1. bulk CdTe (F-43m) in which 6.25% of the tellurium sites are occupied by bromine (impurity density 9.0×10²⁰ cm⁻³), periodically arranged neutral impurities, cell dimensions from r2SCAN+rVV10 for the undoped crystal, no spin-orbit interaction: TASK on r²SCAN geometries (remark: the same calculation in HSE06 missed its lab check) calculated dopant-induced band-gap change ΔEg between host-derived band edges -0.102 eV
2. AlN(0001) with 75% F coverage relative to the top-layer Al sites, surface Al atom (bonded to 3 N; 1.8 Å below the adsorbate-free surface's top heavy atom) beside intact adsorbed EtSH, 1.00 nm⁻² coverage: PBEsol ΔSCF on r²SCAN+rVV10 geometries (remark: its lab check passed, but had no case like this; the slab has an unscreened polarization field; the slab's own field lowers the top's lines by roughly 0.55 eV against the substrate's; a bond of the surface opens) Al 2p3/2 binding energy shift relative to the substrate peak 0.69 eV
3. RuAl(110) slab with Al/Ru termination and an Al(CH₃) adsorbate layer, 1.01 nm² of surface per periodic cell: optB88-vdW//rev-vdW-DF2 (remark: not checked against measurements; a forced packing, past saturation) E_form per adsorbate (mean, 10.9 nm⁻², reference states Al(s), CH₄(g), H₂(g)) -0.57 eV, E_form per adsorbate (mean, 11.8 nm⁻², reference states Al(s), CH₄(g), H₂(g)) -0.26 eV
4. Au on the Si site near the interface of SiO₂ on Si(001), 3.6 angstroms inside the silicon from interface 1: TASK (remark: one site in one model; shallow levels aren't counted) energetically favored charge state with EF at the VBM of silicon 0.00 e, stable charge state with the Fermi level at the conduction band minimum of Si -1 e
5. Ta at the Ru(0001)/N-terminated WC-type TaN(0001) coincidence interface, solute replacing the most open Ru atom, one per 1.01 nm², 16:13 surface-cell coincidence, 13.9° rotation, strain on TaN 2.2% and 2.2%: r2SCAN (remark: not checked against measurements; an idealized interface, with no sites tried inside the TaN) ΔE_seg (bulk Ru substitutional reference, negative = exothermic segregation) -0.36 eV
6. amorphous SiO2 with 4.1 OH per nm², Zn atom (bonded to 3 O of the surface) of the adsorbed product of the step O-H* + O-ZnMe* → (O)2Zn* + CH4 (earlier: ZnMe2 binds at O-H and loses Me as CH4), coverage 0.69 per nm²: r²SCAN ΔSCF on r²SCAN+rVV10 geometries (remark: its lab check passed, but had no case like this; one small patch, and a learned potential made the glass; the surface is metastable, as it has a lower form; its calibration, in a metal, may not carry over; the product may have lower forms) Zn 2p3/2 BE (vs. E_vac of the adsorbate-free surface, one-point calibration to experiment) 1028.90 eV
7. chlorine loss from adsorbed SiCl₂ (SiCl₂* → SiCl* + Cl*) on the Mo/Si-terminated (110) slab of tetragonal MoSi₂: r²SCAN+rVV10//rev-vdW-DF2 (remark: the same calculation in rev-vdW-DF2 missed its lab check) forward activation barrier from the adsorbed reactant 0.17 eV, transition-state energy referenced to the vapor-phase reactant -2.75 eV
8. diffusion of the interstitial C along the (114)[1-10] symmetric tilt grain boundary in C11b WSi2: RPBE (remark: not checked against measurements) migration barrier Em, [11̄0] direction 1.57 eV, migration barrier Em, [221̄] direction 1.57 eV, minimum migration barrier over directions, relative to the bulk value 0.78 eV, migration barrier in the easiest direction minus the bulk's, plus the segregation energy -1.75 eV
9. a-Ga₂O₃, Ga atom (neighbours O at 1.82, 1.88, 1.88, 1.99 and 2.18 Å; nearest metal Ga at 2.79 Å), defect-free, melt-quenched sample 7: HSE06 ΔSCF on r²SCAN geometries (remark: not checked against measurements; a learned potential made the glass) XPS chemical shift ΔEb of the Ga 2p level relative to its mean in the defect-free film -0.27 eV
10. hydroxylated monoclinic HfO₂(1̄11) surface (2.3 terminal OH/nm², 2.3 bridging OH/nm²), N atom (in C8H24N4Ta; bonded to 2 C and Ta; one of 3 alike) of the adsorbed product of the step O-H* + Ta(NMe2)5 → O-Ta(NMe2)4* + HNMe2, 0.76 nm⁻² coverage: PBEsol ΔSCF on r²SCAN+rVV10 geometries (remark: its lab check passed, but had no case like this; the product may have lower forms) N 1s BE (vs. E_vac of the adsorbate-free surface, one-point calibration to experiment) 403.14 eV
11. NH₂/NH-terminated β-Si₃N₄(0001) with 6.0 NH₂ nm⁻² and 6.0 NH nm⁻², C atom (in a molecule with no bond to the surface; bonded to N and 3 C; one of 2 alike) of intact adsorbed SiH2(NHtBu)2, 0.67 nm⁻² coverage: HSE06 ΔSCF on r²SCAN+rVV10 geometries (remark: not checked against measurements) core-level C 1s binding-energy shift (relative to C bonded to N and 3 C in gaseous SiH2(NHtBu)2) -1.08 eV
12. hexagonal molybdenum monophosphide (space group P6̄m2), substitutional Au impurity at the Mo site (Au_Mo), element-rich limits at μi = μi(pure element) or where a vacancy formation energy reaches zero, other compounds neglected: optB86b-vdW on r²SCAN geometries (remark: not checked against measurements) Au impurity formation energy in the Mo-rich limit, referenced to bulk Au 3.51 eV, Au impurity formation energy in the P-rich limit, referenced to bulk Au 2.14 eV
13. Y/V co-substituted rutile TiO₂ (1 Y and 1 V per 16 f.u., each replacing one Ti), lowest-energy configuration found, relaxed to zero stress, space group P1, ideal rutile axes with a ≤ b, single domain at 0 K and constant strain: r²SCAN+rVV10 with PBEsol's Born charges and ε∞ (remark: this method missed its lab check; the rutile cell can't hold a distortion that may lower it; the cell is polar, so this may be a frozen ferroelectric's response; undoped rutile TiO2 comes out much too soft) dielectric constant along c between fields of ±1 MV/cm 241, induced polarization P_ind at E = 1 MV/cm (along c, stiffer polarity) 18.40 μC/cm², energy storage density at 1 MV/cm in the stiffer direction along the c axis 8.65 J/cm³, induced dipole moment per unit volume at 1 MV/cm along +c or −c, whichever is dielectrically softer 24.04 μC/cm², stored energy density W at E = 1 MV/cm (E ∥ c, softer sense) 12.09 J/cm³
14. Ru(0001) with one hcp-bound O atom per four top-layer Ru atoms (2×2 periodicity), O atom (bonded to C and Si, and to Ru of the surface; one of 2 alike) of intact adsorbed (3-aminopropyl)triethoxysilane, 0.57 nm⁻² coverage: r²SCAN ΔSCF on r²SCAN+rVV10 geometries (remark: not checked against measurements) core-level O 1s binding-energy shift (relative to O bonded to C and Si in gaseous APTES, after adding the adsorbate-free surface's work function) 0.23 eV, initial-state part of the O 1s shift (relative to O bonded to C and Si in gaseous APTES, after adding the adsorbate-free surface's work function) 2.38 eV, final-state (screening) part of the O 1s shift (relative to O bonded to C and Si in gaseous APTES, after adding the adsorbate-free surface's work function) -2.15 eV
15. A-type lanthanum(III) oxide, complex formed by a vacancy on the La sublattice and a substitutional Hf impurity at the La site (V_La–Hf_La), charge +1, spin 1/2, about C1 symmetry, nucleus: La with 7 O at 2.28 to 2.80 Å, 4.0 Å from the atom with the most spin: PBEsol on HSE06 geometries (remark: a lower, rearranged state exists; the isotropic part lacks core polarization) A_iso(¹³⁹La) -5.10 MHz, anisotropic ¹³⁹La hyperfine coupling constant b (A∥ = a + 2b) 0.96 MHz
16. amorphous In-Ga-Zn-O (In:Ga:Zn = 1:1:4), O atom (of a hydroxyl; neighbours Zn at 2.07 Å (which has 5 O), In at 2.25 Å (4 O), In at 2.27 Å (6 O); H at 0.984 Å; 0.98 Å from the defect) at an O vacancy holding two H (charge +2; as one H on metal and a hydroxyl; the missing O was bonded to 2 In and 2 Zn; nearest metals In at 1.9 Å, Zn at 2.1 Å, Zn at 2.2 Å, Ga at 3.1 Å and In at 3.2 Å): r2SCAN (remark: such values missed their lab check; a learned potential made the glass) ¹⁷O C_Q -4.52 MHz, asymmetry parameter η of the electric field gradient tensor 0.60
17. clean (101) face of TiO₂ in the anatase structure, Si atom (in Cl2HSi; bonded to H and 2 Cl, and to O of the surface) of reacted SiHCl3 (split into Cl2HSi (on O and Ti) and Cl (on Ti)), 0.86 nm⁻² coverage: PBEsol ΔSCF on r²SCAN+rVV10 geometries (remark: not checked against measurements; other products may be lower) Si 2p3/2 XPS chemical shift with respect to Si bound to H and 3 Cl in gas-phase SiHCl₃ -1.41 eV
18. SiCl₂F* → SiCl₂* + F* elementary reaction on Si-terminated ZrSi₂ ((021) facet, axes c < a < b): rev-vdW-DF2 transition-state F–Si bond length for the bond being broken 2.16 Å, TS imaginary mode frequency with a frozen slab (absolute value) 41 cm-1, Q_ads^TS (Bader, net) -0.92 e, ΔZPE‡ (forward) -0.04 eV
19. bixbyite indium sesquioxide (space group Ia3̄), substitutional Ir impurity at the In site (Ir_In), charge +1, spin 1/2, on the In site with 6 O at a mean 2.18 Å, about Ci symmetry, nucleus: Ir with 6 O at 2.00 to 2.06 Å, part of the defect and with the most spin: DD-PBE0 on HSE06 geometries (remark: transition-metal guests' couplings missed their lab check; much of the isotropic part may be the PAW potential's error; the PAW potential made test molecules' isotropic parts too large; the orbital term is left out, and may be large; the isotropic part lacks core polarization) Fermi contact hyperfine coupling of ¹⁹³Ir -79.7 MHz
20. amorphous oxide of Ga and Zn in the atomic ratio 5:1, Zn atom (with a share of the trapped electrons; neighbours O at 1.95, 2.08 and 2.39 Å; nearest metal Ga at 2.36 Å; 2.25 Å from the defect) at interstitial H (charge -1; as a hydroxyl; nearest metals Zn at 2.2 Å, Ga at 2.6 Å, Ga at 2.7 Å, Ga at 2.8 Å and Ga at 2.9 Å): LAK on r²SCAN geometries (remark: such values missed their lab check; a learned potential made the glass; metals trap two of the electrons; includes a lasting rearrangement of the glass; the sign means little, as η is near 1) nuclear quadrupole coupling constant C_Q of ⁶⁷Zn 34.5 MHz, asymmetry parameter η of the electric field gradient tensor 0.97
21. H transfer from adsorbed NH₃ to the Si/Ti-terminated C54-TiSi₂(131) surface (unit cell with a < b < c) to give NH₂* and H*: rev-vdW-DF2 (remark: this method missed its lab check) forward activation barrier from the adsorbed reactant 1.05 eV, transition-state energy referenced to the vapor-phase reactant -0.41 eV
22. amorphous oxide of In and Ga in the atomic ratio 2:1, O atom (of a hydroxyl; neighbours In at 2.03 Å (which has 4 O), In at 2.17 Å (6 O); H at 0.969 Å; 0.97 Å from the defect) at interstitial H (charge +1; as a hydroxyl; nearest metals In at 2.4 Å, In at 2.4 Å, In at 3.0 Å, Ga at 3.1 Å and Ga at 3.1 Å), 1 eV smearing, energy calibration from the experimental ZnO peak position: r²SCAN with half a core hole (remark: such values missed their lab check; a learned potential made the glass) oxygen K-edge XAS onset (0.25 Mb cross-section threshold) 532.82 eV, centroid energy of the O K-edge absorption spectrum between 528 and 548 eV 540.16 eV, location of the 1st of 3 maxima in the O K-edge absorption cross-section 536.2 eV, photon energy of O K-edge absorption peak 2 of 3 540.1 eV, O K-edge absorption peak energy (3rd of 3 peaks) 546.3 eV
23. OH-terminated 4H-SiC(0001), one OH per outermost Si atom, ordered monolayer of the aminosilane C15H35NSi (O-H* + R-SiMe2(NMe2) → O-SiMe2R* + HNMe2, R = undecyl), 1-molecule cell, 2.44 molecules/nm²: rev-vdW-DF2 (remark: on the hexagonally stacked one of this polytype's two terraces) gauche defect count of the molecular tails 0 per cell, ⟨N_bonds⟩ (molecule–surface) 1 per molecule, adsorbate–surface Si–O bond length 1.68 Å
24. reaction 2 Ni(iPr-amd)2(g) + 3/2 SiH3Cl(g) → Ni2Si(s) + 4 CH3CH(CH3)NC(CH3)NC(CH3)CH3(g) + 1/2 SiHCl3(g) + 4 H2(g), iPr-amd: N,N'-diisopropylacetamidinate: ωB97M(2) with measured sublimation enthalpies and rev-vdW-DF2's formation energy of the solid (remark: the same calculation in ωB97M-V missed its lab check) reaction enthalpy ΔH at T = 298 K -0.09 eV
25. monoclinic ZrO2 (space group P21/c), N on O's site next to Ti on Zr's site, charge +2, spin 1/2, on the O site with 3 Zr at a mean 2.09 Å, about C1 symmetry, nucleus: Zr with 7 O at 2.02 to 2.29 Å, 3.07 Å from the atom with the most spin: HSE06 (remark: hardly checked against measurements for such a metal; the isotropic part is numerically unsure by about 3 MHz; the isotropic part lacks core polarization) smallest-magnitude principal value of the ⁹¹Zr hyperfine tensor -17.0 MHz, ⁹¹Zr principal hyperfine coupling constant of intermediate magnitude -17.4 MHz, largest-magnitude principal value of the ⁹¹Zr hyperfine tensor -26.6 MHz
26. polar o-phase (Pca21) Hf₀.₅Zr₀.₅O₂ (001) film with 6 layers of metal ions and vacuum on both sides, P ∥ c, Hf/Zr layer-ordered, 1×2 supercell, passivated by 2 OH⁻ on the +P face and 2 H⁺ on the −P face, 1 Be_Hf + 1 V_O per 53 Å², dopants in the top cation layer of the −P face: r²SCAN+rVV10 (remark: not checked against measurements; includes a lasting rearrangement of the host) dopant-induced mean bond-vector change of cation layer 1 (layers counted from the polarization's positive face) 0.01 Å, dopant-induced mean bond-vector change of cation layer 2 (layers counted from the polarization's positive face) 0.01 Å, dopant-induced mean bond-vector change of cation layer 3 (layers counted from the polarization's positive face) 0.02 Å, dopant-induced mean bond-vector change of cation layer 4 (layers counted from the polarization's positive face) 0.06 Å, dopant-induced mean bond-vector change of cation layer 5 (layers counted from the polarization's positive face) 0.31 Å, dopant-induced mean bond-vector change of cation layer 6 (layers counted from the polarization's positive face) 0.74 Å
27. gas-phase abstraction MoH2(EtCp)2 + CH3 → MoH2(cyclo[C(CH2CH2)CHCHCHCH])(EtCp) + CH4: ωB97X-D3(BJ) length of the first reactant's carbon–hydrogen bond undergoing reaction 1.10 Å, Mayer's bond order for the reacting carbon-hydrogen bond in the first-listed reactant 0.97, Hirshfeld charge of Mo in the first reactant 0.35 e, net atomic charge on the first reactant's reaction-site C from Hirshfeld population analysis -0.12 e
28. gas-phase dipolar dissociation e⁻ + LaCl₃(py) → LaCl₃⁻ + py⁺ + e⁻, py: pyridine: B2GP-PLYP-D3(BJ)//ωB97X-D3(BJ) (remark: not checked against measurements) thermochemical threshold at 0 K 9.18 eV
29. gaseous MgMe, name: methylmagnesium: binary-encounter-Bethe (BEB) theory on G0W0 levels//ωB97X-D3(BJ) (remark: this method missed its lab check) σ_max (total electron-impact ionization) 7.41 Å²
30. an extra Ag atom in amorphous La2O3, charge 0, mean over cells: r2SCAN (remark: not checked against measurements; a learned potential made the glass; the glass settles at the lowest site, which raises the barrier; charge or spin leaves the guest in some cells) Em for migration 10 Å away from the lowest-energy site 2.12 eV
31. interstitial H near the interface of SiO2 on the polar faces of 4H-SiC (model 3), 0.1 Å into the amorphous SiO2 from interface 2, the C face, (000-1), of 4H-SiC against SiO2, bonded to 1 C at charge +1, bonded to 1 Si at charge -1: r2SCAN (remark: one site in one model; a metastable level in HSE06; its depth differs with its charge; the same calculation in HSE06 missed its lab check) Et − Ev (0/-1), 4H-SiC 1.09 eV
32. amorphous oxide of Ga and Zn in the atomic ratio 2:1, O atom (neighbours Ga at 1.89 Å (which has 4 O), Ga at 1.91 Å (4 O), Zn at 2.11 Å (4 O), Zn at 2.20 Å (4 O)), quenched, defect-free, sample ID 2, 1 eV broadening applied, energy calibrant: measured ZnO peak: r²SCAN with half a core hole (remark: such values missed their lab check; a learned potential made the glass) oxygen K-edge XAS onset (0.25 Mb cross-section threshold) 532.89 eV, centroid energy of the O K-edge absorption spectrum between 528 and 548 eV 538.77 eV, location of the 1st of 2 maxima in the O K-edge absorption cross-section 535.0 eV, photon energy of O K-edge absorption peak 2 of 2 538.2 eV